First-principles data

Q: What does PBE0 give for the Cu–Al complex (Cu_{i}–Al_{Hf}) in monoclinic HfO2?
A: The (3+/2+) CTL above the VBM is 0.58 eV, the (2+/+) CTL above the VBM is 1.29 eV, the (+/0) CTL above the VBM is 3.21 eV and the (0/2-) CTL above the VBM is 5.66 eV.

Q: What does r2SCAN with HSE06 band edges give for Be on B's site in Tl3BS3 [P21/m] (remark: further charges may be stable)?
A: The (+/-) CTL above the VBM is 0.12 eV and the (+/-) CTL below the CBM is 1.64 eV.

Q: What does DD-RSH-CAM give for interstitial W in 2H-WS2 [P63/mmc]?
A: The (3+/2+) CTL above the VBM is 0.27 eV, the (3+/2+) CTL below the CBM is 1.35 eV, the (2+/+) CTL above the VBM is 0.79 eV, the (2+/+) CTL below the CBM is 0.82 eV, the (+/0) CTL above the VBM is 1.08 eV and the (+/0) CTL below the CBM is 0.53 eV.

Q: What does HSE give for the Cu self-interstitial (Cu_{i}) in sulvanite-type Cu3NbS4 (remark: further charges may be stable)?
A: The (+/0) CTL above the VBM is 2.07 eV and the (+/0) CTL below the CBM is 0.56 eV.